Compound; Symmetry; System; Theory; Computed band gap [eV]
CsRbAu2Te2Se4; C2; -0.5% uniaxial strain along [100]; HISS; 2.02